Simulation summary

HfMnInS3 in Cmcm was studied in DFT-r2SCAN (remark: not the ground state), where its density of states within about 0.4 eV of the Fermi level equals 0.288 states/eV per atom, its spin polarisation near the Fermi level equals -86.98 % and its largest spin moment on one atom equals 3.937 μB.
a wolframite-type scandium orthotantalate(110) slab in P2/c (11.0-Å-thick slab) was studied in HSE03, where its computed smallest direct gap equals 4.648 eV.